Calculated properties

a-InGaZnO4 obtained at a quenching rate of 270 K ps⁻¹, O atom (bonded to 1 In and 2 Ga at 1.84 to 2.14 Å), defect-free, quenched sample 2 by r2SCAN with semicore states (remark: such values missed their lab check; a learned potential made the glass) -> ¹⁷O quadrupolar coupling constant C_Q 5.02 MHz